Calculations on the 57Fe nuclear gamma resonance (NGR) spectrum of SrMg₂FeH₈ (P3̄m1, No. 164) with r²SCAN yield an iron isomer shift referenced to α-Fe foil of -0.07 mm/s, an iron quadrupole splitting Δ of 0.05 mm/s, a principal EFG component Vzz at the Fe site of 0.33 ×10²¹ V/m² and a ηQ(Fe) of 0.00.

With r²SCAN, we obtain for the 57Fe nuclear gamma resonance (NGR) spectrum of WFeP₈ (P3̄1c, No. 163) an iron isomer shift referenced to α-Fe foil of -0.03 mm/s, an iron quadrupole splitting Δ of -0.20 mm/s, a principal EFG component Vzz at the Fe site of -1.18 ×10²¹ V/m² and a ηQ(Fe) of 0.00.